Computed values

* zinc-blende boron nitride, complex formed by N-site S and a B vacancy, charge +1, spin 1/2, about Cs symmetry, nucleus: B with 4 N at 1.54 to 1.56 Å, 1.54 Å from the atom with the most spin, mean of 2 alike: r2SCAN on HSE06 geometries (remark: may be spin-contaminated) CQ(¹¹B) -0.21 MHz, spin-up minus spin-down electron count in the atom's Voronoi cell -0.007 electrons